Computed values

HSE06 ΔSCF on r2SCAN+rVV10 geometries predicts that a surface Zr atom (bonded to 6 O, and to O of the adsorbate; 1.7 Å below the adsorbate-free surface's top heavy atom) beside intact adsorbed MeOH on ZrO2(-111) (monoclinic, hydroxylated, bridging OH at 4.5 nm⁻²) (coverage 0.75 per nm²) (remark: its lab check passed, but had no case like this; its calibration, in a metal, may not carry over; a bond of the surface opens; less sure for a transition metal in a compound) has a Zr 3d5/2 core-electron binding energy (CEBE) from the adsorbate-free substrate's vacuum level on a scale anchored to one measured line of 186.19 eV.